Computed values

| Compound | System | Theory | Remark | Net Rh growth per cycle (400 °C) [atoms/nm²] |
|---|---|---|---|---|
| thermal ALD Rh on Rh(100), pulse sequence [RhCl(PF3)2]2 → N2H4 | doses: 10 Pa for 2 s then 100 Pa for 10 s, with 5 s purges | a mean-field microkinetic model on rev-vdW-DF2 (worse than guessing on published processes) | this model missed its lab check; unlimited, CVD-like growth from an endless supply of gas, with solid Rh2P favoured | 0.97 |